First-principles data

CoSi$_2$ (cobalt disilicide) [Fm$\bar{3}$m], added Cu atom, on a Co site, having kicked out the Co atom
functional: RPBE + defect scattering theory
remark: not checked against measurements; less reliable, as a host atom has left its site
residual resistivity per atomic percent in the dilute limit: 10.5 μΩ cm per at.%

cubic gallium phosphide, phosphorus-site arsenic adjacent to a vacancy on the phosphorus sublattice, in the lowest-energy configuration along its migration path
functional: PBEsol
remark: a rival form or path lies close; not checked against measurements
lowest principal value of the elastic dipole tensor for q = -1, E$_F$ = E$_{VBM}$ (positive = expansive): -14.5 eV
intermediate principal value of the force dipole tensor (elastic dipole, positive for dilation of the crystal) in the -1 charge state, E$_F$ at the valence band top: -14.3 eV
largest principal value of the elastic dipole tensor in charge state -1 with the Fermi level at the VBM (positive for lattice expansion): -0.2 eV

reaction Sc(cyclo[CCHCHCHCH])* → Sc* + cyclo[CCHCHCHCH]* on Sc/Si-terminated ScSi(010) (axes c < a < b)
functional: rev-vdW-DF2
remark: this method missed its lab check; the saddle has no imaginary mode on a rigid slab; DFT didn't follow the whole path
activation energy (E$_a$) relative to the adsorbed reactant state: 1.74 eV

TaN (tantalum nitride) [P$\bar{6}$2m], nitrogen-site germanium
functional: r2SCAN
Ge Bader charge: -1.03 e
local magnetic moment on Ge: 0 Bohr magnetons
defect relaxation volume: 15.1 Å^3
nearest Ge–Ta separation: 2.29 angstrom
nearest Ge–N separation: 2.84 angstrom

sinoite (disilicon dinitride oxide), silicon-site boron adjacent to a nitrogen-on-oxygen antisite, charge 0, spin 1, about C1 symmetry, nucleus: N with 1 B at 1.56 Å and 2 Si at 1.73 Å, 2.45 Å from the atom with the most spin
functional: DD-PBE0 on HSE06 geometries
isotropic hyperfine parameter A$_{iso}$ of ¹⁴N: 8.53 MHz
¹⁴N dipolar HFCC A$_{dip}$ (A∥ = A$_{iso}$ + 2A_dip): 3.02 MHz
¹⁴N NQCC: -2.11 MHz
Voronoi spin population of the atom: 0.106 electrons

AlH(CH$_3$) on Al/Ni-terminated NiAl(110) with 3.0 Me-amd nm⁻² preadsorbed, 1.64 nm² cell, Me-amd: N,N'-dimethylacetamidinate
functional: RPBE//rev-vdW-DF2
remark: the same calculation in rev-vdW-DF2 missed its lab check on clean surfaces; the clean surface's cell may differ in width
ΔΔE_ads vs. clean surface (positive = weaker binding): 0.94 eV

pristine Ir(111), ordered monolayer of the carboxylic acid C5H10O2 (R-COOH → RCOO* + ½ H2, R = butyl), coverage 5.24 molecules nm⁻², 1 per surface cell
functional: optB88-vdW on rev-vdW-DF2 geometries
remark: this kind of calculation missed its lab check; such changes were mostly too negative; noisy by about 0.05 eV
ΔWF upon coating: -2.27 eV

diamond cubic Si [Fd-3m], In on Si's site next to S on Si's site, charge 0, spin 1/2, about C3v symmetry, nucleus: In with 3 Si at 2.52 Å and 1 S at 2.69 Å, part of the defect, 3.99 Å from the atom with the most spin
functional: PBEsol on HSE06 geometries
remark: probably depends on the cell's size; the isotropic part lacks core polarization
isotropic part of the ¹¹⁵In hyperfine interaction: 16.3 MHz
b(¹¹⁵In) (A∥ = a + 2b): 6.12 MHz

zircon-type hafnium silicate, hafnium-site lanthanum adjacent to hydrogen at an interstitial site, charge +2, spin 1, about C1 symmetry, nucleus: O with 1 Si at 1.64 Å and 1 Hf at 2.07 Å, 6.67 Å from the atom with the most spin
functional: HSE06
remark: the defect's images may have set the spin's place
¹⁷O A$_{iso}$: -32.4 MHz
anisotropic ¹⁷O hyperfine coupling constant b (A∥ = a + 2b): -43.3 MHz
¹⁷O NQCC: -8.52 MHz
asymmetry parameter of the electric-field-gradient (EFG) tensor: 0.85
Voronoi spin population of the atom: 0.526 electrons
s-orbital spin population in the atom's PAW sphere: 0.012 electrons

amorphous oxide with a metal composition of In:Ga:Zn = 2:3:1, O atom (bonded to 3 In; 2.81 Å from the defect) at an O vacancy (charge +2; the missing O was bonded to 4 In; nearest metals In at 2.2 Å, In at 2.4 Å, In at 2.6 Å, Ga at 2.7 Å and In at 2.8 Å)
functional: HSE06 on r2SCAN geometries
remark: such values missed their lab check; a learned potential made the glass
¹⁷O QCC (C_Q): 5.91 MHz

In-Zn-O in the amorphous phase (In:Zn at. ratio 1:5), O atom (bonded to 2 In and 2 Zn at 2.02 to 2.23 Å), non-defective cell, melt-quench realization 4
functional: r2SCAN
remark: such values missed their lab check; a learned potential made the glass
¹⁷O QCC (C_Q): 2.32 MHz
EFG tensor asymmetry: 0.32

In-Ga-O in the amorphous phase (In:Ga at. ratio 1:2), O atom (bonded to 3 Ga; to 4 Ga without the defect; 1.68 Å from the defect) at an O vacancy (charge +2; the missing O was bonded to 3 Ga; nearest metals Ga at 1.9 Å, Ga at 2.2 Å, Ga at 2.6 Å, In at 2.8 Å and Ga at 3.1 Å)
functional: HSE06 on r2SCAN geometries
remark: such values missed their lab check; a learned potential made the glass; includes a lasting rearrangement of the glass
¹⁷O QCC (C_Q): 6.14 MHz

amorphous GeS$_2$ network, one HCl molecule, most stable location in one simulation box, center-to-nearest-atom distance in undisturbed glass: 3.56 Å, shortest contact: H···S 2.37 Å
functional: rev-vdW-DF2 on r2SCAN+rVV10 geometries
remark: not checked against measurements; a learned potential made the glass; for the intact gas, which may also react with the glass
solution energy E$_{sol}$ (gas-phase reference, negative = bound): -0.47 eV

Ga-Zn-O in the amorphous phase (Ga:Zn at. ratio 1:2), O atom (bonded to 2 Ga and 1 Zn; 2.77 Å from the defect) at an O vacancy (charge 0; the missing O was bonded to 1 Ga and 3 Zn; nearest metals Zn at 1.4 Å, Ga at 1.7 Å, Zn at 2.5 Å, Zn at 2.7 Å and Zn at 2.8 Å)
functional: r2SCAN
remark: not checked against measurements; a learned potential made the glass; with the core hole its sign may differ
O 1s BE shift (initial state only) vs. mean O BE of the defect-free film: 0.01 eV
O 1s BE shift (initial state only, same atom, defective minus pristine): 0.00 eV

cubic SrTiO$_3$ (Pm-3m) with Cl at 2.08% of the O positions and a dopant density of 1.0 × 10²¹ /cm³, neutral dopants on a regular lattice, r2SCAN cell of the dopant-free crystal
functional: r2SCAN
remark: the same calculation in HSE06 missed its lab check; forms that distort the whole host were lower
Δm*$_{opt}$/m*$_{opt}$ due to SOC (rigid-band undoped host, same electron count): 1 %

the transition state of the gas-phase protolysis RhClI2 + HI → RhI3 + HCl, singlet path
functional: ωB97X-D3(BJ)
Rh-Cl distance (breaking bond): 2.34 angstrom
breaking-bond Rh-Cl MBO: 0.73
H-I distance (breaking bond): 1.70 angstrom
breaking-bond H-I MBO: 0.77
interatomic distance R(Rh-I) of the incipient bond: 2.46 angstrom
Mayer bond order of the forming Rh-I bond: 0.95

Ga substituted at the Ti position in non-crystalline Ti$_{35}$Al$_{15}$N$_{50}$, arithmetic mean over sites
functional: r2SCAN
remark: a learned potential made the glass
net Bader charge of Ga: 1.02 e
atomic volume of Ga from Bader analysis: 12.4 Å^3
Ga magnetic moment: 0 Bohr magnetons
d$_{min}$(Ga–X), X = any neighbouring atom: 1.97 angstrom

Si$_3$N$_4$ on polar GaN surfaces, Si atom (bonded to 3 N at 1.75 to 1.85 Å and 2 Si at 2.28 to 2.47 Å; 1.3 Å from the defect's centre; 4.7 Å into the amorphous Si3N4 from the interface at the N face (000-1) of GaN) at an N vacancy (charge -1; 5.3 Å into the amorphous Si3N4 from the interface at the N face (000-1) of GaN) in a stack
functional: r2SCAN ΔSCF on HSE06 geometries
remark: atoms' shifts narrowly missed their lab check; one small model of the interface; the frozen core made Si's shifts 12% too large in test molecules
ΔE$_B$(Si 2p) relative to the same atom in the defect-free system: -1.69 eV

single W adatom on Rh(1 ML, pseudomorphic)/Cu(111)
functional: transition-state theory on PBEsol
remark: not checked against measurements; the added element's arrangement is assumed; the prefactor is assumed, and may be tenfold off
atomic exchange rate per path, adatom with surface atom, at 25 °C: 0.0097 s⁻¹
atomic exchange rate per path, adatom with surface atom, at 100 °C: 11 s⁻¹
atomic exchange rate per path, adatom with surface atom, at 250 °C: 40000 s⁻¹
atomic exchange rate per path, adatom with surface atom, at 400 °C: 3.9e+06 s⁻¹

fivefold site on the (01$\bar{1}$2) surface of GaF$_3$, reaction Ga* + PEt3(g) → Ga(PEt3)* at a top Ga atom (originally bonded to 5 F), 2.01 nm² surface cell
functional: ωB97M-V//r2SCAN+rVV10
remark: not checked against measurements; a state may be metastable
ΔE of ligand uptake: -2.48 eV

amorphous oxide with a metal composition of In:Ga:Zn = 5:1:6, O atom (bonded to 3 In and 1 Zn; 3.24 Å from the defect) at interstitial H (charge +1; as a hydroxyl; nearest metals In at 2.6 Å, In at 2.6 Å, Zn at 2.7 Å, Zn at 2.7 Å and In at 3.0 Å)
functional: HSE06 on r2SCAN geometries
remark: such values missed their lab check; a learned potential made the glass
¹⁷O QCC (C_Q): 3.04 MHz

amorphous oxide with a metal composition of In:Ga:Zn = 1:2:1, Zn atom (bonded to 5 O; 3.62 Å from the defect) at an O vacancy with one H 3.5 Å away (charge -1; as H on metal; the missing O was bonded to 1 In and 2 Ga; the metals nearest to the vacant site are In at 1.5 Å, Ga at 1.7 Å, In at 2.6 Å, Ga at 2.9 Å and Ga at 3.2 Å)
functional: LAK on r2SCAN geometries
remark: such values missed their lab check; a learned potential made the glass; metals trap two of the electrons, and in HSE06 such forms are almost never as stable as charge +1
C_Q (e²qQ/h) of ⁶⁷Zn: 11.8 MHz

zincblende cadmium telluride [F$\bar{4}$3m], copper at an interstitial site
functional: DD-RSH-CAM
d$_{NN}$(Cu–Te) at q = +1: 2.65 angstrom

reactant complex of the gas-phase ligand exchange ScCp2Cl + Si2H6 → ScHCp2 + SiH3SiH2Cl, calculated as a singlet
functional: ωB97X-D3(BJ)
Sc–Cl separation for the bond that undergoes scission in the reaction: 2.41 angstrom
scandium-chlorine bond order from Mayer analysis for the bond that the reaction breaks: 0.87
Si–H separation for the bond that undergoes scission in the reaction: 1.50 angstrom
silicon-hydrogen bond order from Mayer analysis for the bond that the reaction breaks: 0.74
Sc-H bond distance (bond that forms during the reaction): 2.12 angstrom
MBO of the Sc–H bond that forms in the reaction: 0.20